## MnCr₂S₄ (C2/m)
r²SCAN shifted to the HSE06 gap results
index of refraction at 589 nm for light polarized 45° from the c-axis: 3.32
principal refractive index at 589 nm (17° from a): 3.55
index of refraction for b-polarized light (589 nm): 3.70

## La₃FeAlS₇ (P6₃)
HSE06 results
theoretical minimum direct energy gap: 2.89 eV

## AcPa2O6 (P-3m1)
r2SCAN results
net magnetization: 0.11 μB/atom

## SnAs₂Se₄ (R3̄m)
r²SCAN+rVV10 results
electron density-of-states effective mass: 0.23 mₑ
conduction band effective density of states N_c at room temperature: 2.7e+18 cm⁻³
splitting between the lowest and second-lowest conduction bands: 0.58 eV
effective hole mass: 0.32 mₑ
m*_DOS,h: 1.6 mₑ
effective density of states in the valence band at room temperature: 5.2e+19 cm⁻³

## Mg₃PdAu₄ (P4/mmm)
r2SCAN results
Mg–Au nearest-neighbor distance: 2.80 Å
Pd–Au nearest-neighbor distance: 2.85 Å

## C16H17N3O2 (P-1)
r²SCAN+rVV10 shifted to the HSE06 gap results
n(0): 1.74
high-frequency relative permittivity: 3.02
n(589 nm): 1.78
long-wavelength Δn: 0.156
Δn(589 nm): 0.174
ν_d: 26

## LiCd₂GaSe₄ (I4̄)
r²SCAN+rVV10 results
energy spacing of the two uppermost valence bands: 0.00 eV

## TiTaNb₆ (Amm2)
r2SCAN results
d ln μ/d ln V of the magnetic moment μ: 12.4
inverse volume compressibility: 168 GPa

## Sc6Ru5In (Immm)
r2SCAN results
elastic modulus c11: 216 GPa
elastic modulus c12: 91.1 GPa
elastic modulus c13: 104 GPa
elastic modulus c22: 219 GPa
elastic modulus c23: 94.5 GPa
elastic modulus c33: 219 GPa

## SrCuBi₂ (I4/mmm)
r²SCAN+rVV10 results
volume-specific absorption cross-section σ_abs/V of a small sphere in H₂O (400–700 nm): 21 μm²/μm³
volume-specific absorption cross-section σ_abs/V of a small sphere in H₂O (700–1350 nm): 6.2 μm²/μm³

## Ti₃NiSi₃ (C2/m)
r2SCAN results
mean ε2 over 800–2500 nm (interband only, no Drude term): 35

## C₁₁H₁₀O₃N₂S (Cm)
r2SCAN results
r²SCAN bandgap excluding SOC: 4.20 eV

## IrNb₉S₂₀ (P1̄)
r²SCAN+rVV10 results
elastic modulus c11: 143 GPa
elastic modulus c12: 13.9 GPa
elastic modulus c13: 25.5 GPa
elastic modulus c22: 74.9 GPa
elastic modulus c23: 42.4 GPa
elastic modulus c33: 66.7 GPa

## Ra₃SrBi₂O₉ (P3̄m1)
HSE06 results
theoretical energy gap: 1.30 eV

## K₂Sn₃Br₈ (C2/m)
r²SCAN+rVV10 results
electron effective mass m_e* along the b direction: 0.36 mₑ
effective mass m_n* for electrons 2° away from the c axis: 0.56 mₑ
m_e* (2° from a*): 1.3 mₑ

## Hf₂NiPdSn₂ (Pm)
r²SCAN shifted to the HSE06 gap results
n(0): 4.29
high-frequency relative permittivity: 18.4
n(589 nm): 4.59
long-wavelength Δn: 0.029
Δn(589 nm): 0.051
direct-transition absorption onset at α = 1 × 10⁴ cm⁻¹: 1.25 eV